Calculated properties

When VGaFe2 in #225 (-2.25% biaxial strain in the (001) plane, other dimensions held) is calculated with HSE, the lowest Γ-point phonon frequency excluding acoustic modes (imaginary reported as negative) is 242.4 cm^-1. We ran vdW-DF-C09 on AgH4MoNSe4 in I-4 and found that its volume per atom is 17.3 Å³/atom. We ran GGA-PBEsol on TaSiP in P4/nmm (on the lattice of TaSiAs) and found that its calculated energy band gap is 0.00 eV. We ran GW (G0W0 from HSE06) on LiKTe in #187 and found that its calculated direct gap Eg,dir is 3.921 eV.